B3PW91 run on Ra2AuInO4 (P4/mmm), biaxially strained by +1.5% in the (110) plane finished: calculated band gap = 2.84 eV
LDA run on Ta2Co (I4/mcm) (remark: doubtful: it includes the strain energy of another functional's geometry) finished: energy of formation = -0.28 eV per atom
r2SCAN run on Cu2HgGeTe2SSe (Cm), -1.2% uniaxial strain along [001] finished: lattice constant a = 8.387 Å, lattice constant b = 8.466 Å, lattice constant c = 6.947 Å, density = 6.389 g/cm³, mean distance to the nearest neighbour = 2.424 Å, shortest distance from Ge to its first shell of neighbours = 2.285 Å
LDA+SOC run on LuScS2F2 (Imma) finished: hole mass (harmonic mean over directions) = 0.455 m_e